- Cu₅HgPt₄ (space group #123): vdW-DF-C09 density of states within about 0.2 eV of the Fermi level 0.650 states/eV per atom
- Li2AgAsSeS3 (space group Cm), +2.4% biaxial strain in the (100) plane, other dimensions held: PBEsol energy relative to the unstrained cell 6.201 meV/atom, mean in-plane stress, positive in tension 1.987 GPa
- Ba4YAsO8 (space group Cmmm): HSE06 volume 16.0 Å³ per atom
- Tl2RbAsF6 (space group Fm-3m): MS-PBEl mean electron effective mass 0.84 electron masses
- AlCrNi₆ (space group #123): PBEsol net magnetic moment 0.14 μB per atom
- CrPt₆Y (space group #123): LDA (remark: without LO-TO splitting) highest zone-center phonon frequency 230 cm⁻¹
- Ag₃Sc₃Te₈V (space group #166), at 6 GPa: HSE06 density of states within about 0.4 eV of the Fermi level 0.157 states/eV per atom, spin polarisation near the Fermi level 12.52 %, largest spin moment on one atom 1.987 μB
- HfMn₄W (space group #216): LDA calculated band gap 0.00 eV